{"formula": "surface-hydroxylated (-111)-oriented monoclinic HfO2 carrying 2.3 terminally bound and 2.3 bridged OH per nm²", "case": "reaction O-[C3H9Si]* + MoCl5 → O-MoCl4* + [C3H9Si]Cl at a full inhibitor layer of (dimethylamino)trimethylsilane (bound by SiMe3(NMe2) + H* → SiC3H9* + C2H7N; 3.1 per nm²), less one molecule per cell,, 1.31 nm² cell, gas at 10 Pa", "xc": "transition-state theory on r2SCAN+rVV10", "remark": "not checked against measurements; other bonds change too; the reference layer relaxed to a lower form; with estimated vibrations", "log10 of the prefactor of the reaction from the adsorbed state in s⁻¹ at 400 °C": 13.2, "log k (base 10, k in s⁻¹) for the surface reaction from the adsorbed state at 400 °C": 6.8}